Computed values

At the r2SCAN on HSE06 geometries level, a substitutional iridium impurity at the zirconium site (Ir_Zr) in baddeleyite (ZrO2) (charge +3, spin 2, about C1 symmetry, nucleus: O with 1 Ir at 1.92 Å and 2 Zr at 2.15 to 2.16 Å, 1.92 Å from the atom with the most spin) (remark: in a test radical the isotropic part was over 25% off the all-electron value) shows an isotropic ¹⁷O hyperfine coupling a of -4.92 MHz and an axial ¹⁷O hyperfine coupling b (A∥ = a + 2b) of -4.65 MHz.
At the DD-PBE0 on HSE06 geometries level, a sulfur–titanium defect pair (S_O–Ti_Hf) in m-HfO2 (charge +1, spin 1/2, on the O site with 3 Hf at a mean 2.08 Å, about C1 symmetry, nucleus: O with 3 Hf at 2.12 to 2.24 Å and 1 Ti at 2.45 Å, 2.72 Å from the atom with the most spin) (remark: this charge is never the stable one) shows an isotropic ¹⁷O hyperfine coupling a of -6.48 MHz, an axial ¹⁷O hyperfine coupling b (A∥ = a + 2b) of -4.37 MHz, a quadrupole coupling eQVzz/h of ¹⁷O of 0.46 MHz and a net spin on the atom (in its Voronoi cell) of 0.027 electrons.
At the r2SCAN on HSE06 geometries level, a substitutional ruthenium impurity at the aluminum site (Ru_Al) in α-Al2O3 (charge +1, spin 1, about C1 symmetry, nucleus: O with 3 Al at 1.89 to 2.06 Å and 1 Ru at 1.98 Å, 1.98 Å from the atom with the most spin) (remark: in a test radical the isotropic part was over 25% off the all-electron value) shows an isotropic ¹⁷O hyperfine coupling a of -5.07 MHz and an axial ¹⁷O hyperfine coupling b (A∥ = a + 2b) of -3.79 MHz.
According to PBEsol on HSE06 geometries, a lanthanum–tantalum defect pair (La_Hf–Ta_Hf) in ZrHfO4 in Pc (polar orthorhombic phase, Hf and Zr in alternate (001) planes, charge -1, spin 1/2, about C1 symmetry, nucleus: O with 1 Ta at 2.09 Å, 2 Zr at 2.13 to 2.26 Å and 1 Hf at 2.27 Å, 2.09 Å from the atom with the most spin) has an isotropic ¹⁷O hyperfine coupling a of 2.03 MHz, an axial ¹⁷O hyperfine coupling b (A∥ = a + 2b) of -1.95 MHz, a quadrupole coupling eQVzz/h of ¹⁷O of -1.57 MHz and a net spin on the atom (in its Voronoi cell) of 0.022 electrons.